DFT results

Compound & Case & Theory & Remark & Minimum energy thermochemically required for the reaction at 0 K [eV] \\
\hline
dissociative electron capture by gaseous ReOF5 to give ReOF4 + F⁻ & - & ωB97M-V//ωB97X-D3(BJ) & not checked against measurements & -0.76 \\
gas-phase dissociative electron attachment e⁻ + MoCl4(NEt2) → MoCl4 + NEt2⁻ & - & B2GP-PLYP-D3(BJ)//ωB97X-D3(BJ) & not checked against measurements & 1.52 \\
gas-phase dissociative ionization e⁻ + SiH2(iPr) → SiH2⁺ + iPr + 2 e⁻ & - & ωB97M-V//ωB97X-D3(BJ) & not checked against measurements & 11.36 \\
gas-phase CoCl2⁺ production via e⁻ + CoCl2(NH2) → CoCl2⁺ + NH2 + 2e⁻ & - & ωB97M-V//ωB97X-D3(BJ) & not checked against measurements & 12.07 \\
dissociative electron capture by gaseous GeFI2 to give GeFI + I⁻ & - & PBE0-D3(BJ)//ωB97X-D3(BJ) & not checked against measurements & -1.96 \\
gas-phase dissociative ionization e⁻ + SiH2Ph → SiH2⁺ + Ph + 2 e⁻ & - & PBE0-D3(BJ)//ωB97X-D3(BJ) & not checked against measurements & 12.33 \\
gas-phase EI fragmentation MoOS + e⁻ → [MoS]⁺ + O + 2e⁻ & - & r2SCAN-D4//ωB97X-D3(BJ) & not checked against measurements & 13.89 \\
the gas-phase dissociative ionization e⁻ + CoI → Co⁺ + I + 2 e⁻ & - & CCSD(T)//ωB97X-D3(BJ) & not checked against measurements; includes a large, rough spin-orbit shift & 10.24 \\
gas-phase dissociative electron attachment e⁻ + GeH3(SiMe3) → GeH3 + SiMe3⁻ & - & PBE0-D3(BJ)//ωB97X-D3(BJ) & not checked against measurements & 2.45 \\
the gas-phase dissociative ionization e⁻ + RuCpMe(CO) → RuCp(CO)⁺ + CH3 + 2 e⁻ & - & r2SCAN-D4//ωB97X-D3(BJ) & not checked against measurements & 8.98 \\
gas-phase dissociative electron attachment e⁻ + GaH2(OMe) → GaH(OMe) + H⁻ & - & ωB97M-V//ωB97X-D3(BJ) & not checked against measurements & 2.60 \\
gas-phase ion-pair formation e⁻ + GeMe3(acac) → GeMe2(acac)⁺ + CH3⁻ + e⁻ & acac: acetylacetonato & r2SCAN-D4//ωB97X-D3(BJ) & not checked against measurements & 7.46 \\